{"formula": "C11H15NO3", "sg": "P-1", "xc": "r2SCAN+rVV10", "cell volume per atom [Å³/atom]": 8.3}